Calculated properties

Ga<sub>2</sub>PN (space group P-4m2, no. 115) | CHGNet 0.3.0 (machine-learned potential) | mixing energy relative to GaP and GaN in the F-43m structure: 215.3 meV atom⁻¹